Calculated properties

We ran r2SCAN (on a learned potential's structures, which DFT didn't relax again where its forces were small, with any size correction from that potential's own relaxations) on double perovskite Sr2AlTaO6 (ion: H, by: interstitial, directions: 3) (remark: here with no correction for the supercell's size) and found that its 3D migration barrier of interstitial H is 0.61 eV.